Calculated properties

Q: What does derived from the RPA on a second structure type (on r2SCAN's orbitals) give for rock-salt sodium fluoride?
A: The abs(E_RPA − E_RPA(zinc blende)) is 112 meV atom⁻¹.

Q: What does derived from the RPA on a second structure type (on r2SCAN's orbitals) give for B1 calcium polonide?
A: The abs(E_RPA − E_RPA(zinc blende)) is 297 meV atom⁻¹.